{"formula": "α-cristobalite SiO2(101) with a single-silanol density of 4.9 nm⁻²", "case": "gain peak (mostly the O-H stretch of hydrogen-bonded OH bonded to Si; the lower in wavenumber of 2 such) in the infrared difference spectrum (after less before, reacting groups only, field normal to the surface, 20 cm-1 line width) of the step O-SiMe3* + SiH(NMe2)3 → O-SiH(NMe2)2* + SiMe3(NMe2) (earlier: SiMe3(NMe2) binds at O-H and loses NMe2 as HNMe2), computational cell 1.6 nm² in area", "xc": "r2SCAN+rVV10", "remark": "such values missed their lab check in r2SCAN+rVV10; the product may have lower forms", "harmonic frequency ω [1/cm]": 2756}